DFT results

Ga5NP4 (R3m) / HISS / theoretical band gap 0.73 eV
hexagonal PtNbSi (P6_3mc) / HSE12 / theoretical band gap 0.00 eV
rhombohedral Mn4STe3 (R3m) / BLYP (remark: not the ground state) / theoretical band gap 0.00 eV
tetragonal Nb4Ta3 (I4/mmm), -1.5% isotropic strain within the (110) plane / r2SCAN meta-GGA / theoretical band gap 0.00 eV